Calculated properties

[HSE06] LiNbPtZn in F-43m: bulk modulus B = 163 GPa
[HSE06] Sc4N2Te3 in Pnma: calculated electronic band gap = 1.73 eV
[r2SCAN+D3(BJ)] Hg3GeO4 in P1, under biaxial strain of +0.75% in the (100) plane: E_strain = 0.428 meV/atom, average of the two in-plane principal stresses (tension taken as positive) = 0.738 GPa
[MACE-MPA-0 (machine-learned potential)] Ba4TiRuO8 in Cmmm, -1.5% [010] uniaxial strain: average volume per atom = 15.8 A^3/atom